Calculated properties

We ran r2SCAN, with independent particles on Au2 Hf1 In1 (Fm3̄m) and found that its optical constant k of the film at 365 nm is 2.45 and its film refractive index at 365 nm is 2.15.

When ordered Ba₀.₂₅Sr₀.₇₅MnO₃ (P6̄m2) is calculated with r2SCAN+U, the modulus of rigidity (G) is 79 GPa and the E is 199 GPa.

When Ba2 Lu2 O5 (Ima2) is calculated with r²SCAN (remark: without LO-TO splitting), the maximum zone-center phonon frequency (no LO-TO splitting) is 654 cm⁻¹.

When As1 Cu1 Ge1 S1 (R3m) (temperature: 300) is calculated with Boltzmann equation in the hybrid HSE06, the average lattice thermal conductivity at 300 K from the Boltzmann transport equation (HSE06) is 11.83 W/mK, the HSE06 Boltzmann-transport lattice thermal conductivity κl along the poorest-conducting direction at 300 K is 9.43 W/mK, the highest-to-lowest directional ratio of lattice thermal conductivity κl at 300 K obtained by solving the BTE with HSE06 is 1.38, the average phonon linewidth-to-frequency ratio at 300 K from the Boltzmann transport equation with HSE06 is 1.43 % and the fractional contribution of the wave-like channel to κph at T = 300 K (BTE, HSE06 force constants) is 0.85 %.

We ran r²SCAN on ordered Sn₀.₂₅Ge₀.₅Si₀.₂₅ (I4̄2d) and found that its largest eigenvalue of κ_lat (r2SCAN, phonon BTE, T = 300 K) is 30.49 W/mK.

When Bi1 O9 Ta3 (P2₁/m) is calculated with HSE06, the theoretical electronic band gap is 4.3 eV.

We ran r2SCAN+rVV10 on In1 Zr3 (Pm3̄m) and found that its E_f is -0.3 eV per atom.

We ran r²SCAN on F6 La1 Rh1 (R3̄) and found that its incompressibility is 18 GPa.

We ran r2SCAN+rVV10 on the (010) Ag2 Cd1 S3 Si1 Te1 surface (Cm) and found that its surface energy σ is 0.6 J/m2.

We ran r2SCAN+U on MgMnTi2O6 (R3) and found that its modulus of rigidity (G) is 83 GPa and its E is 215 GPa.

When triclinic Sr₂V₂O₇ is calculated with Boltzmann equation in r2SCAN, the proportion of κL due to wave-like phonon tunnelling at 300 K (Boltzmann equation, r2SCAN) is 42.01 % and the r2SCAN average phonon linewidth-to-frequency ratio at 300 K is 3.9 %.

We ran Boltzmann transport in two models of scattering (r2SCAN's bands fitted to HSE06's, with spin-orbit coupling) on La1 Rh1 Se3 (Pnma) (temperature: 600, bands: hse06, doping: 19) and found that its two-signed thermopower at 600 K is 0.0 μV K⁻¹.